Calculated properties

TaV$_{4}$Mo$_{5}$ (space group No. 123)
functional: DFT (LDA)
remark: doubtful: it includes the strain energy of another functional's geometry
formation enthalpy: -0.1 eV per atom

ScTi3Co6Ni2 (space group R3m)
functional: DFT-r2SCAN
remark: doubtful
formation enthalpy: -0.3 eV per atom

Cu$_{2}$ZnIn$_{2}$S$_{5}$ (space group No. 8)
functional: SG4
remark: doubtful: it includes the strain energy of another functional's geometry
formation enthalpy: -0.5 eV per atom

Ti$_{3}$Sb (space group No. 221)
functional: DFT-PBEsol
formation enthalpy: -0.4 eV per atom

Ba7GaBi2O2 (space group I4/mmm)
functional: DFT-PBEsol
formation enthalpy: -1.3 eV per atom

PbSnSe$_{2}$ (space group No. 166)
functional: DFT-HSE06
remark: doubtful: it includes the strain energy of another functional's geometry
formation enthalpy: -0.5 eV per atom

Rh$_{2}$Pt (space group No. 139)
functional: r2SCAN+SOC
formation enthalpy: 0.0 eV per atom

Sc$_{2}$Al$_{3}$Ge$_{2}$ (space group No. 12)
functional: DFT-HSE06
formation enthalpy: -0.5 eV per atom